DFT-r2SCAN run on trigonal Co3Al2Si4 (P-3m1) finished: magnetic moment = 0.00 Bohr magnetons per atom
DFT-r2SCAN run on CaBe2Si2 (I4/mmm) finished: volume = 15.1 Å³/atom
DFT-r2SCAN run on hexagonal HfCu2Be3 (P6/mmm) finished: electron-phonon resistivity at 300 K = 16.0 μΩ-cm
r2SCAN+rVV10 run on tetragonal ordered TlI1.5Br0.5 (I4mm) finished: enthalpy of formation = -0.54 eV atom⁻¹